Crystal & Symmetry & Case & Functional & Remark & Result \\
\hline
NbPdZn2 & - & (110) film, about 8 Å thick (on the ordered crystal's own axes), with Ta for the outermost Nb & HSE & - & calculated band-gap energy 0.00 eV \\
Bi$_{2}$La$_{3}$Te & P$\bar{3}$m1, no. 164 & (11$\bar{2}$0) face, thickness t = 4.6 Å & LDA & - & calculated band-gap energy 0.00 eV \\
Au5Ag7 & Pmm2 & - & r2SCAN+SOC & - & near-Fermi-level density of states (DOS, window half-width ≈ 0.4 eV) 0.263 states/eV per atom \\
RhTe$_{2}$Y$_{6}$ & P31m, no. 157 & sulfur atom occupying a tellurium lattice site (STe), substituted fraction x = 1/6 & r²SCAN & - & substitution energy E$_{sub}$ -0.08 eV \\
Cu2CdSiS4 & I-42m & (100) surface, 13.5 Å film & WC & doubtful: it includes the strain energy of another functional's geometry & surface energy 0.87 J/m² \\
RuTi$_{3}$Zn$_{2}$ & P4/mmm, no. 123 & (110) face, thickness t = 10.9 Å & r²SCAN & - & surface energy 2.12 J/m² \\
MnS$_{4}$Y$_{2}$ & Cmc2$_{1}$, no. 36 & neutral yttrium monovacancy (VY) (7-fold site), 28-atom supercell & PBEsol+DMFT & not the ground state & long-time d-shell moment in the paramagnet (maximum over sites) 4.739 μB; largest instantaneous d-shell magnetic moment 4.766 μB \\
Pt5InBi & P4/mmm & neutral In vacancy, 28-atom cell & r²SCAN & - & mean outward relaxation of the nearest neighbours around the defect -0.084 Å; largest displacement of a host atom 0.097 Å \\